We ran HSE06 on r²SCAN geometries on N substituting for Si at an undissociated 60° dislocation in Si (elemental silicon) (space group Fd-3m, No. 227) (Burgers vector 1/2⟨110⟩, line along ⟨110⟩, glide plane (111), core structure: glide set, with a 5/7 ring and its core atoms paired along the line, one defect per 15.4 Å of line) (remark: not checked against measurements) and found that its most stable charge state (at the core, Fermi level at mid-gap) is 0.00 e, its most stable charge state (in the bulk, Fermi level at mid-gap) is 0.00 e, its transition level above the bulk valence band (+1/0, at the core) is 0.29 eV, its transition level above the bulk valence band (+1/0, in the bulk) is 0.45 eV and its transition level above the bulk valence band (0/-1, in the bulk) is 0.94 eV.
We ran HSE06 on r²SCAN geometries on V_P at the perfect screw dislocation core in InP (indium(III) phosphide) (space group F-43m, No. 216) (Burgers vector 1/2⟨110⟩, line along ⟨110⟩, core structure: glide set, reconstructed with a double period, one defect per 16.7 Å of line) (remark: not checked against measurements) and found that its most stable charge state (at the core, Fermi level at mid-gap) is 1 e, its most stable charge state (in the bulk, Fermi level at mid-gap) is 1 e, its transition level above the bulk valence band (+1/-1, at the core) is 0.93 eV, its transition level above the bulk valence band (+3/+1, in the bulk) is 0.28 eV and its transition level above the bulk valence band (+1/-1, in the bulk) is 1.07 eV.
We ran HSE06 on r²SCAN geometries on Y substituting for Al at a c-type threading screw dislocation (TSD) in AlN (aluminium nitride) (space group P63mc, No. 186) ([0001] Burgers vector, [0001] line, energetically preferred core among those found, defect–defect distance along the line 10.0 Å) (remark: not checked against measurements) and found that its most stable charge state (at the core, Fermi level at mid-gap) is 0.00 e, its most stable charge state (in the bulk, Fermi level at mid-gap) is 0.00 e, its transition level above the bulk valence band (0/-1, at the core) is 3.48 eV and its transition level above the bulk valence band (-1/-2, at the core) is 3.87 eV.
When O_Sb at the Ga core of the 30° Shockley partial dislocation in GaSb (gallium(III) antimonide) (space group F-43m, No. 216) (Burgers vector 1/6⟨112⟩, line along ⟨110⟩, glide plane (111), core structure: glide set, with its core atoms paired along the line, one defect per 17.3 Å of line) is calculated with HSE06 on r²SCAN geometries (remark: not checked against measurements; an electronic state is unsure), the most stable charge state (at the core, Fermi level at mid-gap) is 1 e, the most stable charge state (in the bulk, Fermi level at mid-gap) is -1 e and the transition level above the bulk valence band (+1/-1, in the bulk) is 0.39 eV.
When an added W atom in a-SiCN:H (H content 21 at.%) (E_F = E_g/2 above the VBM) is calculated with DD-PBE0 on r²SCAN geometries (remark: not checked against measurements; the glass is a bond-switching model; no lower charge was tried; the guest binds to a flaw of the glass in some cells), the most stable charge state is 0.00 e.
When P on B's site at the B core of the 30° Shockley partial in BAs (space group F-43m) (Burgers vector 1/6⟨112⟩, line along ⟨110⟩, glide plane (111), core structure: glide set, with its core atoms paired along the line, one defect per 13.5 Å of line) is calculated with HSE06 on r²SCAN geometries (remark: not checked against measurements), the most stable charge state (at the core, Fermi level at mid-gap) is 1 e, the most stable charge state (in the bulk, Fermi level at mid-gap) is 2 e, the transition level above the bulk valence band (+2/+1, in the bulk) is 1.01 eV and the transition level above the bulk valence band (+1/0, in the bulk) is 1.43 eV.
When B interstitial at an a-type TED in SiC (carborundum) (space group P63mc, No. 186) (4H stacking, [0001] line with b = 1/3⟨11-20⟩, glide on (1-100), lowest-energy reconstruction found for the core, single defect per 10.1 Å length of dislocation) is calculated with HSE06 on r²SCAN geometries (remark: not checked against measurements), the most stable charge state (at the core, Fermi level at mid-gap) is 0.00 e, the most stable charge state (in the bulk, Fermi level at mid-gap) is 1 e, the transition level above the bulk valence band (+1/0, at the core) is 1.42 eV, the transition level above the bulk valence band (0/-1, at the core) is 1.68 eV, the transition level above the bulk valence band (+3/+2, in the bulk) is 0.96 eV and the transition level above the bulk valence band (+2/+1, in the bulk) is 1.50 eV.
When an extra Ir atom in amorphous SiO2 with one OH group to six Si (Fermi level at mid-gap) is calculated with r²SCAN+rVV10 on r²SCAN geometries (remark: not checked against measurements; the glass is a bond-switching model), the most stable charge state is 0.00 e.